DFT results

## Pb3STe2 in Immm, (010)-plane biaxial strain: -1.5%
PET-OMat-S (machine-learned potential) results
energy relative to the unstrained cell: 5.451 meV/atom
mean in-plane stress, positive in tension: -1.867 GPa

## Ru2Sr2CP2 in C2/m
PET-OMat-S (machine-learned potential) results
shear modulus (Hill average): 41.36 GPa
Young's modulus (Hill average): 105.5 GPa
Poisson's ratio (Hill average): 0.276
longitudinal speed of sound in a polycrystal: 4.890 km/s
transverse speed of sound in a polycrystal: 2.721 km/s
elastic Debye temperature: 337.1 K